Zr3TaCr8 (space group Cm), Y-on-Zr substitution (YZr) (next to 12 Cr, 3 Ta and 1 Zr), 1/9 substitution | PBEsol+DMFT | max. long-lived d moment (PM state) 0.215 Bohr magnetons | maximum instantaneous local moment of a d shell 2.082 Bohr magnetons
C11b Ti2Pd, W-on-Ti substitution (WTi), 1/18 substitution | SCAN+rVV10 | average DOS within approximately ±0.4 eV of the Fermi level 0.740 states/eV per atom
cubic BaZrO3 (space group Pm-3m), P-on-O substitution (PO), 4.17% P doping | B3PW91 | total magnetic moment per cell 1 Bohr magnetons | highest spin moment of any atom 0.330 Bohr magnetons
NiCuTe (space group P4/nmm), (001)-oriented surface, 11.5 Å thick | HSE03 | average DOS within approximately ±0.2 eV of the Fermi level 0.435 states/eV per atom
UPd2Al3 (space group No. 191), neutral Pd-on-U antisite, 36-atom host supercell | BEEF-vdW (remark: not the ground state) | average DOS within approximately ±0.4 eV of the Fermi level 0.905 states/eV per atom | spin polarization around the Fermi energy 48.98 % | total magnetic moment per cell 12.37 Bohr magnetons | highest spin moment of any atom 2.371 Bohr magnetons
Hg3Te2S (space group C2) | DFT-HSE06 (remark: doubtful: it includes the strain energy of another functional's geometry) | energy relative to the composition-weighted average of HgTe and HgS in their P3221 forms 25.46 meV/atom
In2Ga3P3S3 (space group Pm), neutral vacancy on the P sublattice (VP) (next to 4 Ga), 33-atom simulation cell, with respect to the elemental phases | DFT-r2SCAN | energy of formation 3.78 eV
PbCuF4 (space group C2/m) | DFT-HSE06 | total magnetic moment per atom 0.17 Bohr magnetons per atom
ScInCrF6 (space group C2) | DFT-PBEsol | B_0 22 GPa
Y2FeIr4P3 (space group C222), Co substituting for Ir (site 2 of 3), 1 in 12 | DFT-r2SCAN | energy of substitution 0.50 eV
Ti4VGe3 (space group C2/c), W-on-vanadium substitution (W_V), 1/4 substitution | OFR2 (remark: doubtful: it includes the strain energy of another functional's geometry) | energy of substitution 0.44 eV
Mg2Y2Pd8Sn3Pb (space group Cm) | DFT-r2SCAN | average DOS within approximately ±0.4 eV of the Fermi level 0.400 states/eV per atom | energy relative to the composition-weighted average of MgYPd4Sn2 and MgYPd4Pb2 in their R-3m forms -2.815 meV/atom